Simulation summary

Q: What does DFT (PBEsol) give for ZnGa$_{2}$SnN$_{4}$ in No. 121?
A: The cell volume per atom is 12.3 Å³/atom.

Q: What does PET-MAD-S 1.6+D3(BJ) (machine-learned potential) give for B3 MgSe (remark: without LO-TO splitting)?
A: The highest optical phonon frequency at Γ is 280 cm⁻¹.

Task: estimate the MS-PBEl result for ZrInSb2 in Amm2.
Answer: D(E) averaged from about 0.2 eV below to about 0.2 eV above E$_{F}$ 0.311 states/eV per atom and ⟨v$_{F}$⟩ 7.130 10⁵ m/s

Task: estimate the DFT-LDA result for MgSe$_{2}$ in No. 166 ((0001) in-plane biaxial strain of +3.6%).
Answer: D(E) averaged from about 0.2 eV below to about 0.2 eV above E$_{F}$ 0.087 states/eV per atom, strain energy 16.78 meV atom⁻¹ and average in-plane stress (σ$_{xx}$ + σ$_{yy}$)/2 (tensile > 0) 2.877 GPa

Q: What does HISS give for LuAgSSe in No. 166 ((11$\bar{2}$0) in-plane biaxial strain of +3%)?
A: The calculated lowest direct bandgap is 2.584 eV.

Q: What does HSEsol give for ThCr2Si2-type GdIr$_{2}$Si$_{2}$?
A: The magnetic moment per atom is 0.00 μB per atom.

Task: estimate the HSE06 hybrid DFT result for Zr$_{2}$CN in No. 99.
Answer: D(E) averaged from about 0.4 eV below to about 0.4 eV above E$_{F}$ 0.208 states/eV per atom

Task: estimate the r2SCAN+rVV10 result for CsCl-type RhIn ((001) in-plane biaxial strain of -3%).
Answer: D(E) averaged from about 0.2 eV below to about 0.2 eV above E$_{F}$ 0.309 states/eV per atom, ⟨v$_{F}$⟩ 7.245 10⁵ m/s and average in-plane stress (σ$_{xx}$ + σ$_{yy}$)/2 (tensile > 0) -1.353 GPa

Q: What does HSE06 hybrid DFT give for Ba$_{4}$MgS$_{5}$ in No. 166?
A: The average electron effective mass is 0.46 m₀.

Task: estimate the r2SCAN meta-GGA result for WHfMo2S8 in P-6m2 (remark: doubtful: it includes the strain energy of another functional's geometry).
Answer: ΔH$_{f}$ -1.06 eV atom⁻¹

Task: estimate the HSE06 hybrid DFT result for CdB$_{2}$TiO$_{6}$ in No. 148.
Answer: calculated lowest direct bandgap 4.657 eV, hole effective mass (harmonic mean over directions) 1.100 m₀, shear modulus (VRH average) 67.65 GPa, Young's modulus (Voigt–Reuss–Hill average) 176.6 GPa, C11 332.9 GPa and C12 118.0 GPa

Q: What does DFT-LDA give for RbKZn2P2 in P-3m1?
A: The ΔH$_{f}$ is -0.42 eV atom⁻¹.